Simulation summary

Calculations on an In atom (bonded to 6 O at 2.11 to 2.49 Å) in InGaZnO₄ in the amorphous state (pristine, quenched model 1) with r2SCAN with semicore states (remark: such values missed their lab check, which had only other elements; a learned potential made the glass; the sign means little, as η is near 1) yield a C_Q (e²qQ/h) of ¹¹⁵In of 180 MHz.